compound  system  functional  d(Te–O_ligand) [Å]  d(Te–O_oxo) [Å]  d_min(Te–OH) [Å]  longest Te–OH bond [Å]
[TeO(HO2)(OH)4]− in water  octahedral, singlet, ligand bound by 1 O, protonated at O; ligand, in any protonation state: peroxide  B3LYP-D4/C-PCM with no outer waters  2.090  1.849  1.986  2.012